First-principles data

We ran DFT-r2SCAN on monoclinic InGa$_2$AlAsP$_3$ (Cm) and found that its density is 4.196 g/cm³, its mean distance to the nearest neighbour is 2.411 Å, its lattice constant a is 7.936 Å, its lattice constant b is 7.948 Å, its lattice constant c is 5.635 Å and its β of the conventional cell is 90.12 °. We ran DFT-r2SCAN on trigonal CsLiCdO$_2$ (P3m1) and found that its density is 5.537 g/cm³, its mean distance to the nearest neighbour is 2.342 Å, its lattice constant a is 3.650 Å, its lattice constant c is 7.389 Å and its mean distance from the Cs site to its 9 nearest neighbours is 3.134 Å. When Li2CaOS (P4/mmm) is calculated with DFT-HSE06, the density is 2.340 g/cm³, the mean distance to the nearest neighbour is 2.209 Å, the lattice constant a is 3.954 Å, the lattice constant c is 4.631 Å and the mean distance from the S site to its 12 nearest neighbours is 2.962 Å. When tetragonal K$_2$AgNbO$_4$ (I$\bar{4}$) is calculated with DFT-PBEsol, the density is 3.768 g/cm³, the mean distance to the nearest neighbour is 2.106 Å, the lattice constant a is 5.631 Å, the lattice constant c is 9.534 Å and the mean distance from the Ag site to its 4 nearest neighbours is 2.304 Å. We ran DFT-r2SCAN on SnGe2O6 (Ima2) and found that its density is 4.575 g/cm³, its mean distance to the nearest neighbour is 1.776 Å, its lattice constant a is 10.14 Å, its lattice constant b is 4.111 Å, its lattice constant c is 12.53 Å and its mean distance from the Ge site to its 4 nearest neighbours is 1.761 Å. We ran DFT-r2SCAN on orthorhombic In$_3$AlP$_2$Sb$_2$ (Pmm2) and found that its density is 4.896 g/cm³, its mean distance to the nearest neighbour is 2.615 Å, its lattice constant a is 4.314 Å, its lattice constant b is 4.349 Å, its lattice constant c is 12.24 Å and its mean distance from the Sb site to its 4 nearest neighbours is 2.748 Å. We ran DFT-r2SCAN on IrPdCuGa (F-43m) (-2% biaxial strain in the (001) plane) and found that its density is 13.45 g/cm³, its mean distance to the nearest neighbour is 2.589 Å, its shortest distance from Cu to its first shell of neighbours is 2.589 Å, its longest distance from Cu to its first shell of neighbours is 2.589 Å and its strain normal to the (001) plane is 3.144 %. We ran DFT-r2SCAN on NbVW (P-3m1) and found that its density is 11.57 g/cm³, its mean distance to the nearest neighbour is 2.684 Å, its lattice constant a is 4.457 Å, its lattice constant c is 5.465 Å, its mean distance from V to its 14 nearest neighbours is 2.905 Å and its mean distance from Nb to its 14 nearest neighbours is 2.918 Å. We ran DFT-r2SCAN on tetragonal Pd$_3$In$_2$ (I4/mmm) and found that its density is 10.77 g/cm³, its mean distance to the nearest neighbour is 2.749 Å, its lattice constant a is 3.322 Å, its lattice constant c is 15.33 Å and its mean distance from the In site to its 8 nearest neighbours is 2.793 Å. In experiments on NiAs2 (rammelsbergite, Pnnm), the density is 7.1 g/cm³. When monoclinic NiAs$_2$ (C2/c) is calculated with DFT-r2SCAN, the density is 6.540 g/cm³, the mean distance to the nearest neighbour is 2.296 Å, the lattice constant a is 6.782 Å, the lattice constant b is 5.919 Å, the lattice constant c is 5.943 Å and the β of the conventional cell is 117.4 °. Measurements on Y2S3 (δ, P21/m) find a density of 3.87 g/cm³. When Y2S3 (R-3) is calculated with DFT-r2SCAN, the density is 3.434 g/cm³, the mean distance to the nearest neighbour is 2.707 Å, the lattice constant a is 6.890 Å, the lattice constant c is 19.34 Å and the mean distance from the Y site to its 6 nearest neighbours is 2.750 Å. When rhombohedral Mg$_3$Sn$_2$Se$_5$ (R$\bar{3}$m) is calculated with DFT-r2SCAN, the density is 4.995 g/cm³, the mean distance to the nearest neighbour is 2.817 Å, the lattice constant a is 4.025 Å, the lattice constant c is 50.13 Å and the mean distance from the Sn site to its 6 nearest neighbours is 2.999 Å. We ran DFT-r2SCAN on tetragonal Rh$_2$MnAl (P4/mmm) and found that its density is 8.812 g/cm³, its mean distance to the nearest neighbour is 2.602 Å, its lattice constant a is 4.246 Å, its lattice constant c is 3.008 Å and its mean distance from the Mn site to its 8 nearest neighbours is 2.602 Å. When monoclinic Y$_2$ScCu$_2$AgO$_6$ (C2) is calculated with DFT-r2SCAN, the density is 5.177 g/cm³, the mean distance to the nearest neighbour is 1.966 Å, the lattice constant a is 5.940 Å, the lattice constant b is 10.23 Å, the lattice constant c is 6.180 Å and the β of the conventional cell is 109.0 °. We ran DFT-r2SCAN on orthorhombic MgSiSb$_2$ (Pna2$_1$) and found that its density is 4.053 g/cm³, its mean distance to the nearest neighbour is 2.633 Å, its lattice constant a is 7.497 Å, its lattice constant b is 8.956 Å, its lattice constant c is 7.222 Å and its mean distance from the Sb site to its 2 nearest neighbours is 2.590 Å. We ran DFT-r2SCAN on cubic MgRhAgGa (F$\bar{4}$3m) and found that its density is 8.308 g/cm³, its mean distance to the nearest neighbour is 2.705 Å, its lattice constant a is 6.246 Å and its mean distance from the Ag site to its 8 nearest neighbours is 2.705 Å. We ran HSE06+D3 on rhombohedral YOI (R$\bar{3}$m) and found that its density is 5.430 g/cm³, its mean distance to the nearest neighbour is 2.532 Å, its lattice constant a is 3.891 Å, its lattice constant c is 32.44 Å and its mean distance from the I site to its 3 nearest neighbours is 3.121 Å. We ran DFT-r2SCAN on tetragonal BaAl$_2$AgGe (I4mm) and found that its density is 5.413 g/cm³, its mean distance to the nearest neighbour is 2.792 Å, its lattice constant a is 4.402 Å, its lattice constant c is 11.77 Å and its mean distance from the Al site to its 4 nearest neighbours is 2.673 Å. We ran DFT-HSE06 on monoclinic ScAlPAs (Cm) and found that its density is 3.031 g/cm³, its mean distance to the nearest neighbour is 2.448 Å, its lattice constant a is 13.52 Å, its lattice constant b is 4.035 Å, its lattice constant c is 7.235 Å and its β of the conventional cell is 99.16 °. When trigonal PtGe (P3m1) is calculated with DFT-r2SCAN, the density is 11.91 g/cm³, the mean distance to the nearest neighbour is 2.453 Å, the lattice constant a is 4.198 Å, the lattice constant c is 7.340 Å and the mean distance from the Pt site to its 4 nearest neighbours is 2.525 Å. We ran DFT-r2SCAN on orthorhombic ordered HgS$_{0.5}$Se$_{0.5}$ (Pmm2) and found that its density is 7.662 g/cm³, its mean distance to the nearest neighbour is 2.608 Å, its lattice constant a is 4.283 Å, its lattice constant b is 4.283 Å, its lattice constant c is 18.15 Å and its mean distance from the Hg site to its 4 nearest neighbours is 2.623 Å. We ran DFT-PBEsol on tetragonal TaNb$_2$Pt$_3$ (P4/mmm) and found that its density is 16.61 g/cm³, its mean distance to the nearest neighbour is 2.789 Å, its lattice constant a is 2.789 Å, its lattice constant c is 12.24 Å and its mean distance from the Pt site to its 12 nearest neighbours is 2.821 Å. When trigonal GaB$_3$As$_4$ (P$\bar{3}$m1) is calculated with DFT-PBEsol, the density is 5.257 g/cm³, the mean distance to the nearest neighbour is 2.206 Å, the lattice constant a is 3.299 Å, the lattice constant c is 13.46 Å and the mean distance from the B site to its 6 nearest neighbours is 2.440 Å. We ran r2SCAN+D3(BJ) on As3S3O2 (I4/mmm) and found that its density is 4.604 g/cm³, its mean distance to the nearest neighbour is 2.188 Å, its lattice constant a is 3.579 Å, its lattice constant c is 39.76 Å and its mean distance from the As site to its first shell of neighbours is 2.261 Å.